DFT results

Crystal	Symmetry	Case	Theory	Remark	Formation energy E_f [eV]
La2ScRh4P3	P-4m2	neutral La interstitial, 30-atom cell, from the pure elements	DFT-PBEsol	-	4.57
WPd₂	Immm	neutral missing Pd atom, 27-atom supercell, Pd-rich conditions	PET-OMat-S (machine-learned potential)	-	2.61
In3GaAl4N8	Pm	neutral N vacancy (site 1 of 8), 32-atom cell, from the pure elements	DFT-HSE06	doubtful: it includes the strain energy of another functional's geometry	4.75
Ba₂InO₃Br	P4/nmm	neutral missing O atom (next to 2 In), 28-site supercell, all Δμ = 0 relative to the elemental phases	DFT-HSE06	-	4.00